First-principles data

Task: estimate the DFT-PBEsol result for the band of the symmetric Ru-Al stretch of Al bonded to C, O and three Ru (mixed with the skeletal bend at Al bonded to C, O and three Ru; motion of the slab's own bonds; one mode per cell) at the reacting site after the step AlMe2(OiPr) → AlMe(OiPr)* + Me* on bare Ru(0001) surface (cell area 1.0 nm²) (remark: not checked against measurements; the product may have lower forms).
Answer: absolute IR intensity A per cell (E-field perpendicular to the surface) 4.6 km/mol

Q: What does harmonic transition-state theory on optB88-vdW//rev-vdW-DF2 give for the reaction Co(tmeda)Cl2* + Si(CH3)3* → Co(tmeda)Cl* + SiCl(CH3)3* on Co(0001) (tmeda: tetramethylethylenediamine) (remark: the same calculation in rev-vdW-DF2 missed its lab check on barriers; a pose with a barely broken bond is lower; the barrier may be far too high, as the path may not begin at the reactant's lowest pose; the path may not begin at the reactant's pose; only an estimate, as no saddle converged)?
A: The log10 k_b (s⁻¹ per site, unit coverages) at 300 °C is 3.1.

Q: What does DFT-r2SCAN give for an In atom (bonded to 5 O; to 6 O without the defect; 2.36 Å from the defect) at an O vacancy (charge +2; the missing O was bonded to 2 In and 2 Zn; nearest metals In at 2.4 Å, In at 2.5 Å, Zn at 2.5 Å, Zn at 2.9 Å and Zn at 2.9 Å) in amorphous In-Zn mixed oxide with a molar In-to-Zn ratio of 1:3 (remark: such values missed their lab check, which had only other elements; a learned potential made the glass)?
A: The C_Q(¹¹⁵In) is 149 MHz and the EFG asymmetry parameter η is 0.80.

Task: estimate the ωB97M-V/C-PCM//B3LYP-D4 with no outer waters result for [MoO2(C3H2O4)(OH)(H2O)]⁻ + C3H4O4 = [MoO2(C3H2O4)(C3H3O4)(H2O)]⁻ + H2O (aqueous) (ligand, in any protonation state: malonate) (remark: not checked against measurements, and ωB97M-V/SMD's mean absolute error on binding constants is 9.3 log units).
Answer: log10(K_eq) at T = 25 °C 0.1